First-principles data

When BrCl$_{4}$IRb$_{2}$Se in No. 107 is calculated with r2SCAN (remark: doubtful: the cell and its end members may not have kept one structure), the ΔH$_{mix}$ relative to Rb$_{2}$SeCl$_{4}$Br$_{2}$ (I4/mmm) and Rb$_{2}$SeCl$_{4}$I$_{2}$ (I4/mmm) is 4.610 meV per atom.